{"formula": "high quartz (SiO2)", "case": "+1.5% biaxial strain in the (10-10) plane", "lab value": "SiO2 (amorphous): electron mass 0.5 m_e (film, tunnelling effective mass, thermally grown thin oxide, Fowler-Nordheim tunnelling)", "xc": "GLLB-SC", "me* [mₑ]": 0.56}
{"formula": "GeSnBr2I2", "sg": "R3m", "case": "+1.2% uniaxial strain along [1-100]", "xc": "PBE", "me* [mₑ]": 0.37}
{"formula": "CaF2", "sg": "Fm-3m", "case": "+2.25% shear strain between [001] and [110]", "xc": "r²SCAN", "me* [mₑ]": 0.56}
{"formula": "ordered W0.75Mo0.25Te2", "sg": "P-6m2", "case": "+3% biaxial strain in the (0001) plane", "xc": "LDA", "me* [mₑ]": 0.73}
{"formula": "BaCaMg4P4", "sg": "P2/m", "case": "+1% biaxial strain in the (100) plane", "xc": "PBEsol", "me* [mₑ]": 0.36}
{"formula": "SnSi5C6", "sg": "P3m1", "case": "-1.2% biaxial strain in the (0001) plane", "xc": "GFN1-xTB (tight binding)", "me* [mₑ]": 0.87}
{"formula": "KNaH2S2", "sg": "Pm", "xc": "revPBE", "me* [mₑ]": 0.40}
{"formula": "ZnCr2O4", "sg": "I41/amd", "case": "+1.5% biaxial strain in the (001) plane", "xc": "PBEsol", "me* [mₑ]": 0.84}
{"formula": "CaZrO2I2", "sg": "P4mm", "xc": "PBEsol", "me* [mₑ]": 0.76}
{"formula": "SnGe5N8", "sg": "Pm", "xc": "PBEsol", "me* [mₑ]": 0.22}
{"formula": "CdMg2ZnS3Se", "sg": "Cm", "case": "+2.4% biaxial strain in the (001) plane, other dimensions held", "xc": "GLLB-SC", "me* [mₑ]": 0.23}
{"formula": "lonsdaleite (C)", "sg": "P63/mmc", "case": "at 8 GPa", "lab value": "C (diamond, Fd-3m) at ambient pressure: electron mass 0.386 m_e (single crystal, conductivity, time-resolved cyclotron resonance)", "xc": "LDA (VWN)", "me* [mₑ]": 0.37}